Calculated properties

Cd₆ZnTe₇ in R3m was studied in AM05, where its electron effective mass m* equals 0.06 m_0.
LuNi₄Al in F4̄3m was studied in optB88-vdW, where its density of electronic states g(E) within roughly 0.2 eV on either side of the Fermi level equals 0.759 states/eV per atom.
Ti₃Mo₂ in R3̄m ((0001)-plane biaxial strain: -1%) was studied in DFT (r2SCAN), where its density of electronic states g(E) within roughly 0.2 eV on either side of the Fermi level equals 1.181 states/eV per atom, its E(ε) − E(0) equals 3.094 meV per atom and its avg. in-plane stress (+ = tension) equals -2.990 GPa.
Within DFT-PBEsol, BiSbSiO5 in Cm is found to have an electron effective mass m* of 0.41 m_0.
BaMg₆Al₂ in P4/mmm was studied in revTPSS, where its E_form equals -0.1 eV atom⁻¹.
Within HISS, BaCa3Zn4Ge4 in C2/m is found to have a computed bandgap energy of 0.0 eV.
rhombohedral LaGaO₃ in R3̄c (under biaxial strain of +3.6% in the (0001) plane, other dimensions fixed) was studied in HSE06+BSE, where its 589 nm refractive index with excitonic contributions included equals 2.224.
LaSn2 in P-3m1 (on the lattice of SrSn2) was studied in hybrid DFT (HSE06), where its computed bandgap energy equals 0.0 eV.
Within PET-OMat-S (machine-learned potential), NbWB₂ in Pmc2₁ is found to have a bulk modulus B0 of 292 GPa.
TlGaCl₃F₃ in P1 was studied in BLYP, where its mixing enthalpy with respect to R3̄ TlGaF₆ and R3̄ TlGaCl₆ equals 22.79 meV per atom.
α-SnS ((001)-plane biaxial strain: -1.5%) was studied in CAM-B3LYP, where its computed lowest direct bandgap equals 4.266 eV. As measured, unstrained SnS (orthorhombic, Pnma) has a smallest direct gap of 1.3 eV (approximate).
Within DFT-PBEsol, ZrInSn₂ in P4/mmm is found to have an elastic stiffness constant C13 of 72.54 GPa, an elastic stiffness constant C33 of 105.9 GPa, an elastic stiffness constant C44 of 47.72 GPa, a Drude ħω_p (rms average over x, y and z) of 6.313 eV, an intraband plasma frequency ωp (E ∥ ab) of 6.238 eV and a Drude plasma frequency for light polarized along c of 6.460 eV.
Ca₂CoPt₃ in C2/m was studied in DFT-PBEsol, where its polycrystalline transverse sound velocity equals 2.392 km/s and its Debye temperature from elastic wave velocities equals 306.9 K.
Within DFT-PBEsol, Ti₂Ge in P6₃/mmc (remark: without LO-TO splitting) is found to have a highest phonon wavenumber at q = 0 (without LO–TO splitting) of 314 cm-1.
SrZnSi in P6₃/mmc was studied in MACE-MPA-0 (machine-learned potential), where its E_form equals -0.4 eV atom⁻¹.
Within DFT (LDA), Ba₂MgCdZn₂Se₆ in C2/m is found to have an E_form of -1.2 eV atom⁻¹.
Within DFT (r2SCAN), ordered In₀.₂Ga₀.₈P in R3m (lattice fixed to that of InGa₄As₅) is found to have an average distance from each atom to its closest neighbor of 2.461 angstrom and an avg. NN distance at the P site (4 neighbors) of 2.495 angstrom.
YPtAuAg in I4̄m2 was studied in MS-PBEl, where its computed bandgap energy equals 0.0 eV.
SrCa3Ge4 in Cm (+1% uniaxial strain along [100]) was studied in PET-OMAD-S (machine-learned potential) (remark: without LO-TO splitting), where its highest phonon wavenumber at q = 0 (without LO–TO splitting) equals 210 cm-1.
Ti₂Nb₂CN₃ in Imm2 was studied in hybrid DFT (HSE06), where its computed bandgap energy equals 0.0 eV.
Within DFT (r2SCAN), Ir₂B₃ in P6₃/mmc is found to have a density ρ of 13.63 g/cc, an average distance from each atom to its closest neighbor of 2.125 angstrom, a cell length a of 3.112 angstrom, a lattice parameter c of 12.11 angstrom and an avg. NN distance at the Ir site (7 neighbors) of 2.198 angstrom.
Within PBEsol+D3(BJ), ordered Na₀.₆Li₀.₄I in Imm2 is found to have a volume per atom of 31 Å3/atom.
SrHN in Pnma was studied in PET-MAD-S 1.6 (machine-learned potential), where its E_form equals -0.8 eV atom⁻¹.
Zr₃TaN in Pm3̄m was studied in DFT (LDA), where its density of electronic states g(E) within roughly 0.2 eV on either side of the Fermi level equals 0.585 states/eV per atom.
Within r²SCAN0, AlSeCl₇ in P1 (under 8 GPa) is found to have a computed bandgap energy of 4.8 eV.
Within DFT (LDA), Mg₂Au₄Se₃S₅ in P1 (remark: doubtful: it includes the strain energy of another functional's geometry) is found to have a mixing enthalpy with respect to I41/a MgAu₂Se₄ and I41/a MgAu₂S₄ of 4.684 meV per atom.
Ba₃Mg₂Cu₂Bi₄ in P3̄m1 was studied in DFT (r2SCAN), where its E_form equals -0.7 eV atom⁻¹.
Within MACE-MPA-0 (machine-learned potential), Cs2CN2 in C2/m is found to have a volume per atom of 26 Å3/atom.
Nb2TaMo in C2/m was studied in LDA (VWN), where its density of electronic states g(E) within roughly 0.2 eV on either side of the Fermi level equals 1.123 states/eV per atom and its mean Fermi velocity ⟨vF⟩ equals 5.364 10⁵ m/s.
K₂ScInCl₆ in R3̄ was studied in MACE-MPA-0 (machine-learned potential), where its E_form equals -1.9 eV atom⁻¹.
Within PET-OMat-S (machine-learned potential), ordered AlP₀.₇₅As₀.₂₅ in P4̄m2 is found to have a volume per atom of 22 Å3/atom.
Within DD-RSH-CAM+SOC, Mg₂CdZnS₄ in P4̄m2 is found to have a computed lowest direct bandgap of 4.153 eV.